First-principles data

GGA-PBEsol predicts that PbHg3S2Se2 (#42) has a ρ_calc of 7.324 g/cc, a mean nearest-neighbour distance of 2.615 angstrom, an a-axis lattice constant of 8.548 angstrom, a unit-cell edge length b of 9.028 angstrom, a c-axis length of 12.12 angstrom and a mean bond length between the Pb site and its 4 nearest neighbours of 2.858 angstrom.
r²SCAN gives Al5NAs2P2 (#160) a ρ_calc of 3.108 g/cc, a mean nearest-neighbour distance of 2.249 angstrom, an a-axis lattice constant of 3.788 angstrom, a c-axis length of 46.53 angstrom and a mean bond length between the P site and its 4 nearest neighbours of 2.343 angstrom.
r²SCAN predicts that SrAu3Ga2 (#191) has a ρ_calc of 10.96 g/cc, an a-axis lattice constant of 5.961 angstrom, a c-axis length of 4.027 angstrom and a mean bond length between the Au site and its 8 nearest neighbours of 2.815 angstrom.
r²SCAN+rVV10 gives GeI2 (#186) a ρ_calc of 5.071 g/cc, a mean nearest-neighbour distance of 3.001 angstrom, an a-axis lattice constant of 4.222 angstrom, a c-axis length of 13.85 angstrom and a mean bond length between the I site and its 3 nearest neighbours of 3.001 angstrom. Measurements on it find c = 13.33 Å (Cd(OH)Cl type (C27)).
HSE predicts that ordered Ba0.5Sr0.5Sc2O4 (#162) has a ρ_calc of 3.773 g/cc, a mean nearest-neighbour distance of 2.080 angstrom, an a-axis lattice constant of 5.788 angstrom, a c-axis length of 8.081 angstrom and a mean bond length between the Sc site and its 4 nearest neighbours of 1.975 angstrom.
r²SCAN gives Sr2B2SiO7 (#113) a ρ_calc of 4.171 g/cc, a mean nearest-neighbour distance of 1.662 angstrom, an a-axis lattice constant of 7.251 angstrom, a c-axis length of 5.102 angstrom and a mean bond length between the Sr site and its 8 nearest neighbours of 2.558 angstrom.
r²SCAN gives FeTi2BiO6 (I4mm) a ρ_calc of 5.343 g/cc, a mean nearest-neighbour distance of 1.920 angstrom, an a-axis lattice constant of 3.792 angstrom, a c-axis length of 19.73 angstrom and a mean bond length between the Fe site and its 5 nearest neighbours of 2.069 angstrom.
r²SCAN predicts that BaAg2TlSe4 (#121) has a ρ_calc of 6.518 g/cc, a mean nearest-neighbour distance of 2.751 angstrom, an a-axis lattice constant of 7.315 angstrom, a c-axis length of 8.316 angstrom and a mean bond length between the Tl site and its 4 nearest neighbours of 2.699 angstrom.